DFT results

r²SCAN+rVV10 predicts that Pmn21-HfO$_{2}$ (polar orthorhombic) as a freestanding (010) slab 4 cation layers thick (indexed with a = 3.4 Å, b = 5.1 Å, c = 3.8 Å, no adsorbates) (remark: not checked against measurements; the k-mesh can miss a band edge) has an E$_{vac}$ − E$_{CBM}$(bulk) averaged over both faces of 3.60 eV. HSE06 gives Mg on Si's site next to N on O's site in α-quartz SiO2 (P3221) (charge 0, spin 1/2, about C1 symmetry, nucleus: Si with 3 O at 1.59 to 1.62 Å and 1 N at 1.79 Å, 1.79 Å from the atom with the most spin) (remark: the isotropic part lacks core polarization) a ²⁹Si isotropic hf coupling (A$_{xx}$ + A$_{yy}$ + A$_{zz}$)/3 of 33.1 MHz and an axial component b of the ²⁹Si hyperfine tensor (A∥ = a + 2b) of -1.34 MHz. PBEsol ΔSCF on r²SCAN+rVV10 geometries predicts that a C atom (in C8H8O2Ru; bonded to 2 H and 2 C; one of 2 alike) of reacted tricarbonyl(1,3-cyclohexadiene)ruthenium (split into C8H8O2Ru (on Cu) and CO (on Cu)) on clean Cu(111) (surface coverage 1.14 nm⁻²) (remark: not checked against measurements; other products may be lower; the hole is probably overscreened in this small cell; a charge-transfer final state, so the main line may lie higher) has a core-level C 1s binding-energy shift (relative to C bonded to 2 H and 2 C in gaseous Ru(chd)(CO)3, after adding the adsorbate-free surface's work function) of -0.83 eV. r²SCAN on HSE06 geometries predicts that the O-Ge pair (O$_{i}$–Ge$_{Si}$) in beta-trisilicon tetranitride (P6$_{3}$/m, no. 176) (charge -1, spin 1/2, about C1 symmetry, nucleus: Si with 1 O at 1.76 Å and 4 N at 1.77 to 1.90 Å, 1.76 Å from the atom with the most spin) (remark: this charge is never the stable one) has a local spin population from Voronoi analysis of -0.011 electrons. LC-ωPBE-D3(BJ)/SMD//B3LYP-D4 with no outer waters gives the aqueous conversion of [Ga(HCO3)(OH)(H2O)4]⁺ (octahedral, singlet, ligand bound by 1 O, protonated at O) to [Ga(CO3)(H2O)4]⁺ (octahedral, singlet, ligand bound by 2 O) (balanced by liquid water; ligand, in any protonation state: carbonate) (remark: not checked against measurements) a standard Gibbs energy change at 25 °C of 8.3 kJ/mol. HSE06 predicts that N on O's site in amorphous InGaZnO4 (at an O site originally bonded to Zn at 1.91 Å, In at 2.16 Å, In at 2.16 Å, In at 2.29 Å) (remark: a learned potential made the glass; not checked against measurements, and a related check on crystals missed; a single hole may be bound too weakly; one site in one model) has a donor level (+1/0) below E$_{c}$ of 1.34 eV, an acceptor level (0/-1) below E$_{c}$ of 1.01 eV, a donor level (+1/0) above E$_{v}$ of 1.14 eV and an acceptor level (0/-1) above E$_{v}$ of 1.47 eV. rev-vdW-DF2 predicts that the band of the antisymmetric C-H stretch of CH3 bonded to N (mixed with the antisymmetric C-H stretch of CH3 bonded to C; the higher in wavenumber of 2 such; 6 modes per cell) at the reacting site after the step Hf(NEtMe)4 → Hf(NEtMe)3* + NEtMe* on pristine Si(100) in the p(2×2) asymmetric-dimer structure (cell area 1.2 nm²) (remark: not checked against measurements; the product may have lower forms) has an infrared intensity I$_{⊥}$ (per cell, field perpendicular to the surface plane) of 14 km/mol. r²SCAN+rVV10 predicts that the band of the antisymmetric C-H stretch of CH3 bonded to O (2 modes per cell) at the reacting site before the step OMe* + H* → MeOH (earlier: MeOH dissociates at a bond to H) on bare Ru(0001) (1.0 nm² cell) (remark: not checked against measurements) has an infrared intensity I$_{⊥}$ (per cell, field perpendicular to the surface plane) of 0.3 km/mol. r²SCAN+rVV10 predicts that Ti-doped polar orthorhombic HfO$_{2}$ (Pca2₁) with Ti on 6.25% of cation sites (in-plane lattice fixed to the polar phase's (111) plane at 0% biaxial strain, most stable orientation of this phase, one Hf$_{30}$Ti$_{2}$O$_{64}$ special quasirandom structure) has a mean net Bader charge of Ti of 2.36 e, a mean net Bader charge of Hf of 2.73 e and a mean net Bader charge of O of -1.35 e. transition-state theory on r²SCAN+rVV10 predicts that tetrakis(dimethylamido)molybdenum adsorbed on a full inhibitor layer of acetylacetone (enol) (bound by Hacac → C5H7O2* + ½ H2; 3.3 per nm²), less one molecule per cell, on clean Mo(110) (1.54 nm² supercell) (remark: not checked against measurements; with estimated vibrations) has an activation energy for molecular desorption from the Arrhenius equation at 250 °C of 0.81 eV, a log10 of the frequency factor for molecular desorption in s⁻¹ at 250 °C of 18.6, a common logarithm of k$_{des}$ in s⁻¹ for the molecularly adsorbed species leaving intact at 150 °C of 9.0, a common logarithm of k$_{des}$ in s⁻¹ for the molecularly adsorbed species leaving intact at 250 °C of 10.9 and a common logarithm of k$_{des}$ in s⁻¹ for the molecularly adsorbed species leaving intact at 350 °C of 12.1. r²SCAN+rVV10 gives a free-standing (210) film of 7 cation layers cut from antipolar orthorhombic (Pbca) Hf0.5Zr0.5O2 (indexed on a 10.0 × 5.2 × 5.1 Å cell, Hf and Zr in alternate planes, bare) (remark: not checked against measurements) an effective coordination number (ECoN) of cation layer 1 from the higher-vacuum-level surface of 4.5, an effective coordination number (ECoN) of cation layer 2 from the higher-vacuum-level surface of 6.7, an effective coordination number (ECoN) of cation layer 3 from the higher-vacuum-level surface of 6.8, an effective coordination number (ECoN) of cation layer 4 from the higher-vacuum-level surface of 6.8, an effective coordination number (ECoN) of cation layer 5 from the higher-vacuum-level surface of 6.9 and an effective coordination number (ECoN) of cation layer 6 from the higher-vacuum-level surface of 6.7. PBEsol predicts that layered hexagonal (held flat) Al0.67Sc0.33N with Ti on 4.17% of the cation sites and C on 4.17% of the anion sites (stress-free, one quasi-random Al30Sc16Ti2C2N46 cell) (remark: not checked against measurements) has a unit-cell dimension a of 3.443 angstrom and a c-axis lattice parameter of 4.288 angstrom. PBE0-D3(BJ) on r²SCAN+rVV10 geometries predicts that the reaction Al-O + H2O → Al-OH + H-O of one molecule with one Al-O bond in amorphous HfAl2O5 (at one 1.75 Å bond picked as typical, with the attacked Al bonded to 4 O, and the leaving O to 1 Al and 2 Hf at angles of 96° and 126° to the bond) (remark: a learned potential made the glass; the attacked bond doesn't fully break) has a calculated Γ-point band gap of the cell at the transition state of 6.30 eV and a calculated Γ-point band gap of the product supercell of 6.39 eV. HSE06 gives the N-N pair (N$_{O}$–N$_{O}$) in zinc(II) oxide (charge state +1, total spin 1/2, approximate point group C1) (remark: this charge is never the stable one) a sum of N atomic spin populations of 0.80 electrons, a sum of O atomic spin populations of 0.07 electrons and a sum of Zn atomic spin populations of 0.14 electrons. r²SCAN on r²SCAN+rVV10 geometries predicts that a surface O atom (bonded to H and Si; accepting an H bond from O, donating an H bond to O; level with the surface's top heavy atom; one of 12 alike) of OH/4H-SiC(0001) (1 OH on every top-layer Si) (remark: an idealized termination) has a Bader atomic charge q(O) in the electronic ground state of -1.46 e and a q$_{Bader}$(O) with the core hole (hole charge included) of -1.04 e. RPBE//r²SCAN+rVV10 predicts that a full inhibitor layer of 1-octanethiol (bound by OctSH → C8H17S* + ½ H2) on clean W(110) (in-plane cell area 1.48 nm², areal density of 6.1 molecules/nm²) (remark: r2SCAN+rVV10 missed its lab check on layers' densities and losses) has an average reaction energy per molecule of -0.70 eV and a reaction energy for re-adsorption of the most weakly bound molecule of 0.77 eV.